Computed values

BaSr3Ni4Si4 in I4mm, no. 107, at a pressure of 2 GPa | PBEsol | lowest zone-center optical phonon frequency (negative if imaginary) 83.51 cm^-1
Cu2ZnSnS2Te2 in Fmm2, no. 42, at a pressure of 8 GPa | PET-OMat-S (machine-learned potential) | lowest zone-center optical phonon frequency (negative if imaginary) 28.86 cm^-1
Ag3CuAu2Sn2 in Amm2 | SevenNet-0 (machine-learned potential) | lowest zone-center optical phonon frequency (negative if imaginary) 11.02 cm^-1
Y2S2Te in P-3m1, no. 164 | PBEsol | lowest zone-center optical phonon frequency (negative if imaginary) 89.77 cm^-1 | ⟨ε∞⟩ 8.242 | orientation-averaged phonon thermal conductivity at 300 K 3.213 W/(m K) | in-plane (⊥ c) lattice thermal conductivity at 300 K 2.919 W/(m K) | lattice thermal conductivity κL along c at 300 K 3.800 W/(m K) | average lattice thermal conductivity of the isotopically pure crystal at 300 K 3.244 W/(m K)
Cs2Pb2I2Cl3Br in Amm2, +5.4% shear strain between [100] and [001] | PBEsol | lowest zone-center optical phonon frequency (negative if imaginary) 12.97 cm^-1
RbKZrF6 in P312, no. 149 | PBEsol | lowest zone-center optical phonon frequency (negative if imaginary) 26.51 cm^-1 | ⟨ε∞⟩ 1.925 | long-wavelength refractive index n∞ averaged over polarisation directions 1.387 | optical anisotropy Δn (ne − no) -0.030
Heusler ScPd2In in Fm-3m | BEEF-vdW | lowest zone-center optical phonon frequency (negative if imaginary) 91.82 cm^-1
α-nitrogen (N) | vdW-DF3-opt1 (remark: doubtful: the result may have an error that comes from the set-up or the analysis) | lowest zone-center optical phonon frequency (negative if imaginary) -34.34 cm^-1
BaScZn4 in Pmmm, no. 47 | LDA | lowest zone-center optical phonon frequency (negative if imaginary) 86.51 cm^-1
SrLaAg2Pb2 in P-3m1, no. 164 | PET-MAD-S 1.6 (machine-learned potential) | lowest zone-center optical phonon frequency (negative if imaginary) -37.52 cm^-1
BeHg3S4 in P-43m, no. 215 | HSE06 | lowest zone-center optical phonon frequency (negative if imaginary) 30.19 cm^-1
TlVF6 in R-3m, no. 166 | rVV10 | lowest zone-center optical phonon frequency (negative if imaginary) -41.92 cm^-1
YTlSSe in P-6m2, -3.6% uniaxial strain along [0001] | LC-ωPBE | lowest zone-center optical phonon frequency (negative if imaginary) 37.43 cm^-1
Pd4SnBi in F-43m, no. 216 | PBEsol | lowest zone-center optical phonon frequency (negative if imaginary) -96.43 cm^-1
Cd2HgS2Te in P3m1, no. 156 | Stillinger-Weber (force field) | lowest zone-center optical phonon frequency (negative if imaginary) 47.37 cm^-1
Ga2Al2As3Sb in C2, no. 5, -3% biaxial strain in (001), no Poisson relaxation | PBEsol | lowest zone-center optical phonon frequency (negative if imaginary) 61.33 cm^-1